Calculated properties

[PBEsol on r²SCAN+rVV10 geometries] freestanding (111)-oriented monoclinic HfO2 (P21/c) thin film with a thickness of 6 cation layers, no adsorbates, 1 Si_Hf per 49 Å² supercell, dopants in the second cation plane (remark: not checked against measurements): solution energy with α-cristobalite consumed and monoclinic HfO2 released = 1.515 eV per Si, change in E_vac(dopant side) − E_vac(far side) due to doping = -0.04 eV
[one-shot HSE06 on r²SCAN+rVV10 orbitals and geometries] unsupported (111) nanosheet comprising 6 cationic layers of orthorhombic Pca21-Hf0.5Zr0.5O2, polar axis c, Hf and Zr in alternate planes, 1×2 cell, with 2 × (OH⁻ added on the positive face and H⁺ added on the negative face), doped with 1 Si for Hf per 91 Å² cell, dopants in the middle layers (remark: not checked against measurements): solution energy with α-cristobalite consumed and monoclinic HfO2 released = 2.499 eV per Si
[PBEsol on r²SCAN+rVV10 geometries] freestanding (-111)-oriented monoclinic ZrO2 (P21/c) thin film with a thickness of 6 cation layers, dopants in the surface cation layer: 1 Si for Zr in a bare 2×1 cell of 89 Å² (remark: not checked against measurements): solution energy with α-cristobalite consumed and monoclinic ZrO2 released = 0.782 eV per Si, change in E_vac(dopant side) − E_vac(far side) due to doping = 0.37 eV